First-principles data

r2SCAN molecular dynamics run on Hf1 O2, struck O lattice atom, monoclinic baddeleyite, a < b < c, β = 99°, PKA coordinated by 3 Hf, 192-atom supercell at 0 K, recoil direction about 3° from [010] and 40° from the direction to a bonded neighbor, impact parameter 1.2 Å to the O atom 2.5 Å ahead, single trajectory at a PKA energy of 22.6 eV finished: PE at 27.69 fs, referenced to the perfect lattice = 15.69 eV, PE at 41.2 fs, referenced to the perfect lattice = 13.88 eV, PE at 63.52 fs, referenced to the perfect lattice = 15.36 eV, PE at 95.12 fs, referenced to the perfect lattice = 13.74 eV, PE at 138.59 fs, referenced to the perfect lattice = 13.42 eV, PE at 209.28 fs, referenced to the perfect lattice = 11.91 eV
r2SCAN on HSE06 geometries run on antiferrodistortive SrTiO3, Ir dopant on a Ti site, charge 0, spin 1/2, about C1 symmetry, nucleus: O with 1 Ir at 1.96 Å, 1 Ti at 1.99 Å and 2 Sr at 2.67 Å, 1.96 Å from the atom with the most spin (remark: some of the distortion may be the host's own; in a test radical the isotropic part was over 25% off the all-electron value) finished: ¹⁷O A_iso = -10.9 MHz, anisotropic ¹⁷O hyperfine coupling constant b (A∥ = a + 2b) = -13.9 MHz
DFT-HSE06 run on hexagonal GaN, Ca dopant on a Ga site neighboring a Zn dopant on a Ga site, ground-state configuration in each charge state (remark: not checked against measurements) finished: lowest principal value of the force dipole tensor at defect charge q = -1, Fermi level at the top of the valence band (positive when it dilates the crystal) = 13.3 eV, elastic dipole tensor, middle principal component, q = -1, E_F at VBM, positive if the defect expands the lattice = 16.6 eV, largest principal elastic dipole component, q = -1, Fermi level referenced to and set at the VBM (positive sign for lattice dilation) = 17.0 eV
DFT-HSE06 run on alpha-Al2O3 (R-3c), Mo on Al's site, charge +2, spin 1/2, about C1 symmetry, nucleus: Mo with 6 O at 1.81 to 2.02 Å, part of the defect and with the most spin (remark: transition-metal guests' couplings missed their lab check; the orbital term is left out, and may be large) finished: isotropic hyperfine coupling constant a_iso of ⁹⁵Mo = 89.6 MHz, molybdenum-95 axial hyperfine coupling b (A∥ = a + 2b) = 36.2 MHz
r2SCAN ΔSCF run on amorphous In-Ga-Zn oxide (In:Ga:Zn = 1:3:6), hydroxyl's O at an O vacancy holding two H (charge +2) (remark: a learned potential made the glass; some sites aren't minima in HSE06; some sites include a lasting rearrangement of the glass) finished: 1-standard-deviation spread of the O 1s XPS chemical shift over 8 sites = 0.43 eV
PBEsol on HSE06 geometries run on β-Si3N4, Hf dopant on a Si site neighboring a P dopant on a Si site, charge 0, spin 1/2, about C1 symmetry, nucleus: Si with 4 N at 1.72 to 1.78 Å, 2.88 Å from the atom with the most spin (remark: this charge is never the stable one) finished: Voronoi spin population of the atom = 0.140 electrons
r2SCAN on r2SCAN+rVV10 geometries run on Y2Si2O7 in the amorphous state, one Kr atom (remark: not checked against measurements; a learned potential made the glass) finished: incorporation energy at the lowest-energy site (relative to the isolated gas species, negative if bound, median of 5 supercells) = 1.21 eV
DFT-r2SCAN run on H_i in a-In-Ge-O (In:Ge = 5:1), q = -1, H–In = 1.80 and 2.16 Å, nearest O at 2.47 Å from H (remark: a learned potential made the glass; this method's wavenumbers just missed their lab check) finished: top harmonic frequency among the H vibrations = 1516 1/cm, Bader atomic charge of H = -0.41 e
DFT-r2SCAN run on orthorhombic Hf0.5Zr0.5O2 capacitor with W(001) electrodes, O atom (bonded to 1 Hf at 2.06 Å, 2 Zr at 2.20 to 2.21 Å and 1 La at 2.59 Å; bonded to the added La; 3.7 Å into the orthorhombic Hf0.5Zr0.5O2 from the electrode's outer plane that the polarization points towards) at La on Hf's site (2.4 Å into the orthorhombic Hf0.5Zr0.5O2 from the electrode's outer plane that the polarization points towards) in a stack (remark: one small model of the interface) finished: ground-state net Bader charge on the oxygen atom = -1.36 e, number of electrons gained by the core-ionized atom in bands within ~1 eV of E_F = 0.00
RPBE run on Zr at the Σ11 (332)[1-10] symmetric tilt grain boundary of fcc Cu, one segregated atom for every 1.20 nm² of boundary (remark: only its sign in r2SCAN was checked against measurements) finished: Rice-Wang ΔW_sep per solute, most favorable free-surface site on either side of the fracture (< 0 embrittling) = 0.54 eV
ωB97X-D3(BJ) run on homogeneous gas reaction in which Rh(CH2CHCH2)(CO) oxidatively adds GeH4 to afford RhH(CH2CHCH2)(GeH3)(CO) (remark: the bond is only partly broken in the product) finished: separation in the product of the germanium and hydrogen atoms whose bond was cleaved = 1.92 Å, MBO of the broken Ge–H bond in the product = 0.33, length of the new rhodium–germanium bond in the reaction product = 2.40 Å, Mayer bond order of the product's new rhodium–germanium bond = 0.75, length of the new rhodium–hydrogen bond in the reaction product = 1.60 Å, Mayer bond order of the product's new rhodium–hydrogen bond = 0.64
HSE06 on r2SCAN geometries run on amorphous phase of In-Ga-Zn-O with 1:2:1 cation stoichiometry, O atom (bonded to 1 In, 1 Ga and 1 Zn; 2.67 Å from the defect) at an O vacancy (charge 0; the missing O was bonded to 1 In and 2 Ga; nearest metals Ga at 1.6 Å, In at 1.9 Å, Ga at 2.4 Å, Zn at 2.8 Å and In at 3.6 Å) (remark: such values missed their lab check; a learned potential made the glass) finished: oxygen-17 quadrupolar coupling C_Q = 2.96 MHz
DFT-r2SCAN run on amorphous InGaZnO4 of low density (5.53 g/cm³), O atom (bonded to 1 Ga and 2 Zn; 2.67 Å from the defect) at an O vacancy with one H 2.7 Å away (charge -1; as H on metal; the missing O was bonded to 1 Ga and 2 Zn; the metals nearest to the vacant site are Ga at 1.4 Å, Zn at 1.8 Å, Ga at 2.9 Å, Zn at 3.4 Å and Ga at 3.7 Å) (remark: such values missed their lab check; a learned potential made the glass; metals trap two of the electrons, and in HSE06 such forms are almost never as stable as charge +1) finished: oxygen-17 quadrupolar coupling C_Q = 3.98 MHz, EFG tensor asymmetry = 0.62
transition-state theory with Eckart tunneling on PW6B95-D3(BJ)//ωB97X-D3(BJ) run on the gas-phase protolysis WH2(CH3)4 + H2 → WH3(CH3)3 + CH4 (remark: the same calculation in ωB97M-V missed its lab check on rates) finished: decadic logarithm of the reaction rate constant in cm³ per molecule per second at 100 °C in the high-pressure limit = -20.5, decadic logarithm of the reaction rate constant in cm³ per molecule per second at 200 °C in the high-pressure limit = -18.9, decadic logarithm of the reaction rate constant in cm³ per molecule per second at 300 °C in the high-pressure limit = -17.8, decadic logarithm of the reaction rate constant in cm³ per molecule per second at 400 °C in the high-pressure limit = -17.0
DFT-r2SCAN run on an extra N atom in amorphous TaC, mean over cells, without zero-point energy (remark: not checked against measurements; a cell of the glass isn't fully settled; the settled glass's own saddles weren't calculated, which makes the barrier unsure; the chain of hops may not join up in DFT; an unconverged hop may be higher; for H in metallic glasses such barriers are mostly above the measured ones; a learned potential made the glass) finished: energy barrier to permeation per permeating atom measured from gas-phase N2 = 1.88 eV
RPBE//rev-vdW-DF2 run on conversion of adsorbed CH3CH2I to adsorbed CH2CH2I plus adsorbed hydrogen on Ru(0001) covered beforehand by 1.3 DMBD per nm², 1.59 nm² cell, dmbd: 2,3-dimethylbutadiene (remark: a reactant or product has no intact minimum; the clean surface's cell may differ in width; the clean surface's value is doubtful; further bonds break past the saddle) finished: change in apparent activation energy relative to the clean surface, both measured from the gas phase = 0.22 eV
PBEsol ΔSCF on r2SCAN+rVV10 geometries run on clean Ti(0001), C atom (in C2H6N; bonded to 3 H and N) of reacted SiMe2(NMe2)2 (split into C4H10NSi (on Ti), 2 × H (on Ti) and C2H6N (on Ti)), coverage 0.84 × 10¹⁴ cm⁻² (remark: not checked against measurements; other products may be lower) finished: C 1s CLS (reference: C bonded to 3 H and N in gaseous BDMADMS, adsorbate-free surface WF added) = -0.91 eV
DD-PBE0 on HSE06 geometries run on 4H-SiC, B dopant on a Si site neighboring a Mg dopant on a Si site, 4H polytype, charge -1, spin 1, on the quasi-cubic site of Si and the quasi-cubic site of Si, about C1 symmetry, nucleus: C with 1 B at 1.67 Å, 2 Si at 1.88 to 1.89 Å and 1 Mg at 2.16 Å, with the most spin (remark: the ground state is unsure) finished: A_iso(¹³C) = 25.5 MHz, dipolar part of the ¹³C hyperfine interaction, (A∥ − A_iso)/2 = 25.1 MHz, Voronoi spin population of the atom = 0.547 electrons
RPBE//rev-vdW-DF2 run on RhCl3(ads) on (Al,Rh)-terminated RhAl(110) with H preadsorbed at 11.9 nm⁻², simulation cell of 1.01 nm² in the surface plane (remark: the same calculation in rev-vdW-DF2 missed its lab check on clean surfaces; it may split as it lands; an adsorbed state may be short-lived) finished: change in E_ads with respect to the pristine surface (positive = less strongly bound) = 0.03 eV
r2SCAN+rVV10 run on (2×1) Si0.5Ge0.5(100) with one fluorine atom chemisorbed on each atom of the surface dimers, etch step F2(g) → F (on a further Si) + F (on the site's own Si), with the surface's Ge-Si and Si-Ge parted (the first reaction of F2 near the Si-Si back bond of (*Ge)(*Si)SiF2; once the site has reacted with 1 F2), at a site with one Si that starts bonded to F at 1.59, F at 1.59, Si at 2.34 and Ge at 2.38 Å, 1.22 nm² cell (remark: not checked against measurements; one random arrangement of the alloy) finished: energy of adsorption before reaction (negative = favourable) = -0.19 eV, E(product) − E(separated reactants) = -7.21 eV
harmonic transition-state theory on rev-vdW-DF2 run on H atom transfer from adsorbed CH3CH(CH3)NH2 to the Al-terminated Ni2Al3(10-11) surface, leaving CH3CH(CH3)NH* (remark: this method missed its lab check on barriers) finished: lg(k_fwd/s⁻¹) at 200 °C = 6.7, lg(k_fwd/s⁻¹) at 300 °C = 7.8, lg(k_fwd/s⁻¹) at 400 °C = 8.7, log10 k_b (s⁻¹ per site, unit coverages) at 300 °C = -1.5, common logarithm of the reaction probability per molecule striking the surface from the gas at 300 °C = 0.0
harmonic transition-state theory on r2SCAN+rVV10//rev-vdW-DF2 run on the reaction WOF* → WF* + O* on Si-terminated tetragonal WSi2(112) precovered with 9.6 O per nm², 1.24 nm² cell (remark: the same calculation in rev-vdW-DF2 missed its lab check on clean surfaces' barriers; the surface itself rearranges; the layer rearranges into a lower form than its reference; an adsorbed state may be short-lived; the layer has a lower arrangement that the search missed; the barrier may be too high, as the path starts above the reactants' lowest state; the saddle has no imaginary mode on a rigid slab; the layer rearranges into a higher form than its reference, and a lower one may exist; the search may have missed a lower arrangement of the layer; may include a further rebuilding of the surface; the barrier may be too low, as DFT didn't follow the whole path) finished: log10 k_b (s⁻¹ per site, unit coverages) at 300 °C = -7.7
DFT-r2SCAN run on amorphous Ga-Zn oxide (Ga:Zn = 1:1), O atom (bonded to 2 Ga and 2 Zn; to 1 Ga and 3 Zn without the defect; 3.52 Å from the defect) at interstitial H (charge -1; as a hydroxyl; nearest metals Zn at 2.4 Å, Zn at 2.5 Å, Ga at 2.6 Å, Ga at 2.7 Å and Zn at 2.7 Å) (remark: not checked against measurements; a learned potential made the glass; metals trap two of the electrons; includes a lasting rearrangement of the glass; without the cell's charged background, about 0.2 eV higher per unit of positive charge; with the core hole its sign may differ) finished: initial-state contribution to the O 1s binding energy shift from the average over O atoms in the defect-free film = -0.55 eV, initial-state O 1s core-level shift (CLS) from the same atom's binding energy in the pristine structure = -0.77 eV
transition-state theory with Eckart tunneling on PW6B95-D3(BJ)//ωB97X-D3(BJ) run on the gas-phase silylation Co(acac)2 + Si2H6 → Co(SiH3)(acac) + SiH3OC(CH3)(CHC(CH3)(O)), acac: acetylacetonate (remark: not checked against measurements) finished: decadic logarithm of the reaction rate constant in cm³ per molecule per second at 100 °C in the high-pressure limit = -30.2, decadic logarithm of the reaction rate constant in cm³ per molecule per second at 200 °C in the high-pressure limit = -27.0, decadic logarithm of the reaction rate constant in cm³ per molecule per second at 300 °C in the high-pressure limit = -24.8, decadic logarithm of the reaction rate constant in cm³ per molecule per second at 400 °C in the high-pressure limit = -23.3